With r2SCAN on HSE06 geometries, we obtain for H(i)–O(i) in monoclinic zirconium oxide (space group P21/c) (charge 0, spin 1/2, about C1 symmetry, nucleus: Zr with 8 O at 2.06 to 2.36 Å, 4.26 Å from the atom with the most spin) (remark: this charge is never the stable one; the isotropic part lacks core polarization; in a test radical the isotropic part was over 25% off the all-electron value) an anisotropic component (A∥ − A_iso)/2 of the ⁹¹Zr hyperfine tensor of -2.13 MHz.
With hybrid DFT (HSE06), we obtain for H(i)–H(i) in monoclinic hafnium zirconate (HfZrO4) (space group Pc) (polar orthorhombic phase, Hf and Zr in alternate (001) planes, charge -1, spin 1/2, about C1 symmetry, nucleus: Zr with 7 O at 2.06 to 2.33 Å and 1 H at 2.22 Å, 3.71 Å from the atom with the most spin) (remark: hardly checked against measurements for such a metal; this charge is never the stable one; the orbital term is left out, and may be large; the isotropic part lacks core polarization) an anisotropic component (A∥ − A_iso)/2 of the ⁹¹Zr hyperfine tensor of -6.20 MHz.